DFT results

Task: estimate the RPBE ΔSCF on r2SCAN+rVV10 geometries result for an S atom (bonded to 2 Si and Ni of the surface) of adsorbed atomic S on pristine NiSi(010) in the Pnma setting with b as the smallest lattice parameter (coverage 0.89 × 10¹⁴ cm⁻²) (remark: its lab check passed, but had no case like this; the thin slab distorts; the surface is metastable, as it has a lower form; a bond of the surface opens).
Answer: binding energy of the S 2p3/2 photoemission line (zero at the Fermi level, calibrated using one measured line) 161.81 eV

Task: estimate the rev-vdW-DF2//r2SCAN+rVV10 result for the reaction Cl(g) → Cl(surface) on Cl adsorbed on clean Cu(100), coverage 3.9 nm⁻² (cell area 1.01 nm²) (remark: r2SCAN+rVV10 missed its lab check).
Answer: average reaction energy from zero to this coverage -3.51 eV

Task: estimate the r2SCAN+rVV10 on rescaled rev-vdW-DF2 geometries result for a single Mg dopant replacing a host atom 4.6 Å under the Ru(10-10) surface (remark: the same calculation in rev-vdW-DF2 missed its lab check on pure metals).
Answer: substitution energy of Mg for Ru relative to bulk Mg and bulk Ru 0.68 eV

Q: What does HSE06 ΔSCF on r2SCAN geometries give for an O atom (neighbours Ga at 1.80 Å (which has 4 O), Zn at 1.87 Å (4 O), Zn at 1.96 Å (3 O); 2.47 Å from the defect) at an O vacancy holding one H (charge +1; as H on metal; the missing O was bonded to 1 In, 1 Ga and 2 Zn; nearest metals In at 2.0 Å, Zn at 2.3 Å, Zn at 2.4 Å, Ga at 2.7 Å and Zn at 3.5 Å) in amorphous In-Ga-Zn oxide (In:Ga:Zn = 1:1:2) (remark: not checked against measurements; a learned potential made the glass; includes a lasting rearrangement of the glass; without the cell's charged background, about 0.2 eV higher per unit of positive charge)?
A: The E_B(O 1s) − ⟨E_B(O 1s, defect-free film)⟩ is 0.28 eV.

Task: estimate the detailed balance with unit sticking on optB88-vdW//rev-vdW-DF2 result for SiH3I adsorbate on NbSi2(10-12), Si-terminated (remark: the same calculation in rev-vdW-DF2 missed its lab check on binding energies; some starts fell apart, so it may be short-lived).
Answer: log₁₀ of the desorption rate coefficient in s⁻¹ at 200 °C 10.6, log₁₀ of the desorption rate coefficient in s⁻¹ at 300 °C 11.3 and log₁₀ of the desorption rate coefficient in s⁻¹ at 400 °C 11.9

Q: What does DLPNO-CCSD(T)/CBS//B3LYP-D4 plus ωB97M-V/SMD solvation give for Si-Si bond cleavage in Si(SiH3)2F-SiH3 (a cluster model of silicon) by HF2⁻ in aqueous solution (3 extra explicit H2O, [etchant] = 1 M, associative pathway) (remark: this method missed its lab check; B3LYP-D4 and ωB97M-V disagree, so the saddle may be misplaced)?
A: The maximum Gibbs energy rise from the reactants or any minimum to a later transition state at 25 °C is 91.2 kJ/mol and the log10 of the per-bond transition state theory rate in s⁻¹ at 25 °C in 1 M etchant is -3.2.

Q: What does r2SCAN+rVV10 give for a-HfO2/a-InGa3Zn2O8 interface with a nearby oxygen vacancy (0.7 Å into the amorphous InGa3Zn2O8 from interface 1, total charge 0, reaction: the O vacancy + H2 → 2 H on its cations) (remark: one path at one site in one model; an end point may not be fully relaxed; the products have a lower arrangement; not checked against measurements)?
A: The E_FS − E(site⁰) − E(H2, gas) is 1.18 eV.

Q: What does LAK on r2SCAN geometries give for the metal atom (of those within 4 Å) whose 1s level changes most at interstitial H (charge +1) in amorphous indium gallium zinc oxide with an atomic ratio of In:Ga:Zn = 1:1:4 (remark: such values missed their lab check; a learned potential made the glass; some sites include a lasting rearrangement of the glass)?
A: The mean absolute ⁶⁷Zn quadrupolar coupling constant C_Q over 8 sites where that atom is Zn is 24.5 MHz, the lower end of the range of ⁶⁷Zn C_Q magnitudes across 8 sites occupied by zinc is 7.3 MHz, the max abs(C_Q) of ⁶⁷Zn over 8 sites where the atom is Zn is 57.8 MHz and the 1σ scatter of absolute ⁶⁷Zn C_Q values over 8 sites occupied by Zn is 15.4 MHz.

Q: What does CCSD(T)//PBE0-D3(BJ) give for the gas-phase reaction WF4 + SiH4 → WHF3 + SiH3F (remark: not checked against measurements; the products need a change of spin; oxidative addition wasn't searched)?
A: The ΔH‡ (298 K), one step, relative to separated reactants is 63.8 kJ/mol.

Q: What does harmonic transition-state theory on rev-vdW-DF2 give for the Rh(CH2CHCH2)(CO)* → Rh(CO)* + CH2CHCH2* step on Si-terminated RhSi(011), MnP prototype, with b < a < c (remark: this method missed its lab check on barriers; only an estimate, as no saddle converged)?
A: The decadic logarithm of the forward rate coefficient in s⁻¹ at 200 °C is 7.6, the decadic logarithm of the forward rate coefficient in s⁻¹ at 300 °C is 8.5, the decadic logarithm of the forward rate coefficient in s⁻¹ at 400 °C is 9.2 and the common logarithm of the rate constant of the back reaction in s⁻¹ per site, at 300 °C and unit coverages is 11.2.

Task: estimate the r2SCAN+rVV10 result for AlMe2Cl adsorbed on aminated monoclinic HfO2(001), with 3.8 bridging NH2 and 3.8 bridging OH per nm² (adsorbed without dissociation, 0.95/nm²) (remark: not checked against measurements; the surface is metastable, as it has a lower form).
Answer: adsorption energy relative to half a free dimethylaluminium chloride molecule, [AlMe2Cl]2 -1.38 eV

Task: estimate the optB88-vdW//rev-vdW-DF2 result for the 1:6 reaction of gaseous MoI4 and SiH3Cl yielding one formula unit of solid MoSi2 plus SiI4(g), 3 SiCl2(g) and 9 H2(g) (remark: this method missed its lab check, putting depositions too far uphill).
Answer: E_elec(products) − E_elec(reactants) 1.12 eV, Gibbs reaction energy at 200 °C, all gases at 1 bar each -2.35 eV, Gibbs reaction energy at 300 °C, all gases at 1 bar each -2.98 eV and Gibbs reaction energy at 400 °C, all gases at 1 bar each -3.63 eV

Task: estimate the HISS result for interstitial hydrogen near the interface between amorphous HfO2 and monolayer WSe2 (6.7 Å into the amorphous HfO2 from interface 2, bonded to 1 O at charge +1, bonded to 2 Hf at charge -1, Fermi level at the VBM of monolayer WSe2, against H2 molecules) (remark: one site in one model; not checked against measurements).
Answer: formation energy of the +1 charge state -0.76 eV and formation energy of the -1 charge state 2.30 eV

Task: estimate the rev-vdW-DF2//r2SCAN+rVV10 result for tricarbonyl(trimethylenemethane)ruthenium adsorbed on a full inhibitor layer of aniline (bound by aniline → C6H6N* + ½ H2; 2.6 per nm²), less one molecule per cell, on clean Mo(110) surface (supercell area of 1.54 nm²) (remark: not checked against measurements; the adsorbed molecule has taken so much charge that it has all but reacted).
Answer: E_ads of the molecule (negative = bound) -4.75 eV

Q: What does transition-state theory on rev-vdW-DF2//r2SCAN+rVV10 give for (cyclopentadienyl)tris(dimethylamido)hafnium adsorbed on OH-terminated amorphous SiO2 (4.1 OH nm⁻²) (at a gas pressure of 10 Pa, in a 1.45 nm² simulation cell) (remark: not checked against measurements; one patch of a glass that a learned potential made; the slab has a lower form)?
A: The log10 θ_eq of the intact molecule at 250 °C, neglecting reactions is -6.3.

Task: estimate the LAK on r2SCAN geometries result for a Ga atom (neighbours O at 1.86, 1.86 and 1.87 Å; H at 1.54 Å; nearest metal Zn at 2.85 Å; 1.54 Å from the defect) at an O vacancy holding one H (charge -1; as H on metal; the missing O was bonded to 2 Ga and 1 Zn; nearest metals Ga at 1.6 Å, Zn at 1.7 Å, Ga at 2.1 Å, Ga at 3.1 Å and Zn at 3.5 Å) in amorphous InGaZnO4 quenched at 3 K/ps (remark: such values missed their lab check; a learned potential made the glass; it may ionize in a larger cell; metals trap two of the electrons, and in HSE06 such forms are almost never as stable as charge +1).
Answer: ⁷¹Ga C_Q -22.3 MHz and η (EFG) 0.53